Simulation summary

We ran PBEsol on HSE06 geometries on a Si vacancy (charge +1; spin moment 1 μB; 3.9 Å into the 4H-SiC from the interface at the C face (000-1) of 4H-SiC; nearest its centre are C at 0.4 Å, C at 1.7 Å and C at 1.7 Å) in a stack of model 4 of the polar SiO$_2$/4H-SiC interfaces (remark: atoms' shifts narrowly missed their lab check; one small model of the interface; atoms move off their sites) and found that its change in initial-state C 1s binding energy caused by the defect at one atom 0.4 Å from its centre is 2.47 eV, its mean initial-state C 1s core-electron binding energy shift (ΔCEBE) induced by the defect on 2 atoms lying 1.7 Å from its centre, the lower in value of 2 classes at that radius is 1.06 eV, its defect-induced C 1s BE shift without final-state effects (one atom 1.7 Å from the defect center, higher signed value of the 2 site types there) is 1.10 eV, its mean initial-state Si 2p core-electron binding energy shift (ΔCEBE) induced by the defect on 5 atoms lying 3.0 Å from its centre, the lower in value of 2 classes at that radius is 0.41 eV, its defect-induced Si 2p BE shift without final-state effects (one atom 3.0 Å from the defect center, higher signed value of the 2 site types there) is 0.45 eV and its mean initial-state Si 2p core-electron binding energy shift (ΔCEBE) induced by the defect on 2 atoms lying 3.1 Å from its centre, the lower in value of 2 classes at that radius is 0.26 eV.